First-principles data

Formula & Case & Method & Remark & Singlet–triplet electronic energy gap (E_T − E_S) [eV] \\
\hline
gaseous Zr(NMe2)2 & name: bis(dimethylamido)zirconium & r²SCAN-D4//ωB97X-D3(BJ) & a ground state's spin is unsure & -0.03 \\
gaseous Ti(OtBu)3⁻ & singlet, anion of: tris(tert-butoxo)titanium & PBE0-D3(BJ)//ωB97X-D3(BJ) & - & 0.12 \\
gaseous Zr(NH2)(NMe2) & name: amido(dimethylamido)zirconium & PBE0-D3(BJ)//ωB97X-D3(BJ) & a ground state's spin is unsure & -0.02 \\
gaseous Pd(OAc)⁺ & singlet, cation of: (acetato)palladium & r²SCAN-D4//ωB97X-D3(BJ) & - & 0.37 \\
gaseous ScCl2⁻ & singlet, anion of: scandium dichloride & r²SCAN-D4//ωB97X-D3(BJ) & - & 0.09 \\
gaseous RuF(CO)2⁺ & singlet, cation of: dicarbonylfluororuthenium & PBE0-D3(BJ)//ωB97X-D3(BJ) & a ground state's spin is unsure & 0.07 \\
gaseous IrI4⁺ & singlet, cation of: iridium tetraiodide & ωB97M-V//ωB97X-D3(BJ) & - & 0.50 \\
gaseous Sb(SiMe3)2⁺ & singlet, cation of: bis(trimethylsilyl)antimony & r²SCAN-D4//ωB97X-D3(BJ) & a ground state's spin is unsure & -0.10 \\
gaseous Hf(NEt2)⁺ & singlet, cation of: (diethylamido)hafnium & ωB97M-V//ωB97X-D3(BJ) & - & 0.59 \\
gaseous HfMe2 & name: dimethylhafnium & B2GP-PLYP-D3(BJ)//ωB97X-D3(BJ) & the spin-orbit correction may lower a closed shell slightly too much & 0.46 \\
gaseous CrF5⁺ & singlet, in loosely held pieces, cation of: chromium pentafluoride & PBE0-D3(BJ)//ωB97X-D3(BJ) & a ground state's spin is unsure & 0.00 \\
gaseous IrCl2(OH) & name: dichloro(hydroxo)iridium & r²SCAN-D4//ωB97X-D3(BJ) & a ground state's spin is unsure & 0.01 \\
gaseous HfEt⁺ & singlet, rearranged, cation of: ethylhafnium & r²SCAN-D4//ωB97X-D3(BJ) & - & 0.08 \\
gaseous HfHF & name: fluorohydridohafnium & ωB97M-V//ωB97X-D3(BJ) & spin-contaminated & 0.43 \\
gaseous HfCl⁺ & singlet, cation of: hafnium monochloride & PBE0-D3(BJ)//ωB97X-D3(BJ) & - & 0.13 \\
gaseous Hf(EtCp)(NMe2)2⁻ & singlet, anion of: bis(dimethylamido)(ethylcyclopentadienyl)hafnium & PBE0-D3(BJ)//ωB97X-D3(BJ) & more diffuse functions might bind the anion more & 0.30 \\
gaseous Hf(OMe)⁺ & singlet, cation of: methoxohafnium & PBE0-D3(BJ)//ωB97X-D3(BJ) & - & 0.32 \\
gaseous PtCl(CO)⁺ & singlet, cation of: carbonylchloroplatinum & PBE0-D3(BJ)//ωB97X-D3(BJ) & - & 0.43 \\
gaseous Ru(CO)3 & name: tricarbonylruthenium & r²SCAN-D4//ωB97X-D3(BJ) & - & 0.35 \\
gaseous Ru(PF3)3 & name: tris(trifluorophosphine)ruthenium & r²SCAN-D4//ωB97X-D3(BJ) & a ground state's spin is unsure & 0.02 \\
gaseous VI4⁺ & singlet, cation of: vanadium tetraiodide & B2GP-PLYP-D3(BJ)//ωB97X-D3(BJ) & - & 1.98 \\
gaseous WO2H⁻ & singlet, anion of: hydridodioxotungsten & B2GP-PLYP-D3(BJ)//ωB97X-D3(BJ) & a ground state's spin is unsure & 0.03 \\
gaseous YCp & name: (cyclopentadienyl)yttrium & r²SCAN-D4//ωB97X-D3(BJ) & a ground state's spin is unsure & -0.21 \\
gaseous IrMeF⁻ & singlet, rearranged, anion of: fluoro(methyl)iridium & B2GP-PLYP-D3(BJ)//ωB97X-D3(BJ) & a ground state's spin is unsure & 0.39 \\
gaseous Mo(NtBu)(OH)2 & name: (tert-butylimido)dihydroxomolybdenum & r²SCAN-D4//ωB97X-D3(BJ) & a ground state's spin is unsure & -0.03 \\
gaseous MoCp(OH)2⁺ & singlet, cation of: (cyclopentadienyl)dihydroxomolybdenum & r²SCAN-D4//ωB97X-D3(BJ) & a ground state's spin is unsure & -0.03 \\
gaseous Co(CO)2⁻ & singlet, anion of: dicarbonylcobalt & PBE0-D3(BJ)//ωB97X-D3(BJ) & a ground state's spin is unsure & 0.12 \\
gaseous ZrCl3⁻ & singlet, anion of: zirconium trichloride & r²SCAN-D4//ωB97X-D3(BJ) & a ground state's spin is unsure & 0.00 \\
gaseous LaMe & name: methyllanthanum & B2GP-PLYP-D3(BJ)//ωB97X-D3(BJ) & - & 0.22 \\
gaseous Ta(NtBu)F & name: (tert-butylimido)fluorotantalum & PBE0-D3(BJ)//ωB97X-D3(BJ) & - & 0.21 \\
gaseous IrHCl3⁺ & singlet, cation of: trichlorohydridoiridium & ωB97M-V//ωB97X-D3(BJ) & - & 0.34 \\
gaseous La(OMe) & name: methoxolanthanum & ωB97M-V//ωB97X-D3(BJ) & - & 0.40 \\